Computed values

The reaction CoCp(CO)2 → Co(C5H5)(CO)* + CO* (CoCp(CO)2 = dicarbonyl(cyclopentadienyl)cobalt) at a full inhibitor layer of aniline (bound by aniline → C6H6N* + ½ H2; 5.4 per nm²) on Cu(111) (clean surface) (1.48 nm² cell) was studied in optB88-vdW//r²SCAN+rVV10 (remark: not checked against measurements; a surface atom is drawn up, over an unknown barrier; from a constrained structure, not a true saddle), where its apparent barrier (transition state vs. separated reactants) equals 2.57 eV, its activation barrier relative to the adsorbed state equals 3.10 eV and its E_TS(inhibited) − E_TS(uninhibited), each at its best site equals 3.21 eV.

The reaction Hf(MeCp)2Me2 → HfC7H10* + C6H7* + CH3* (in which further bonds part too; Hf(MeCp)2Me2 = dimethylbis(methylcyclopentadienyl)hafnium) on Ru(0001) (clean surface) (1.57 nm² cell) was studied in r²SCAN+rVV10 (remark: this method missed its lab check on barriers; a higher saddle may lie on the way; a lower path may exist; other bonds change too; the saddle may be that of another motion), where its apparent barrier (transition state vs. separated reactants) equals -2.93 eV.

The reaction [C4H9S]* + ZnEt2 → Et* + [C4H9S]ZnEt (ZnEt2 = diethylzinc) at a full inhibitor layer of butanethiol (bound by BuSH + OH* → C4H9S* + H2O; 3.3 per nm²) on OH-terminated amorphous HfO2 (6.7 OH nm⁻²) (1.19 nm² cell) was studied in ωB97M-V//r²SCAN+rVV10 (remark: not checked against measurements; from a constrained structure, not a true saddle; one patch of a glass that a learned potential made; the constraint may raise the top), where its apparent barrier (transition state vs. separated reactants) equals -0.21 eV and its activation barrier relative to the adsorbed state equals 0.57 eV.

Within r²SCAN+rVV10, the reaction Hf(NMe2)4 → Hf(NMe2)3* + NMe2* (Hf(NMe2)4 = tetrakis(dimethylamido)hafnium) at a full inhibitor layer of dichlorodimethylsilane (bound by SiMe2Cl2 → SiC2H6* + 2 Cl*; 2.0 per nm²) on bare W(110) (1.48 nm² cell) (remark: not checked against measurements; the inhibitors move aside, over an unknown barrier) is found to have an apparent barrier (transition state vs. separated reactants) of -0.06 eV, an activation barrier relative to the adsorbed state of 0.80 eV, an E_TS(inhibited) − E_TS(uninhibited), each at its best site of 3.53 eV and a reaction energy with the products still adsorbed, referenced to the separated reactants of -1.01 eV.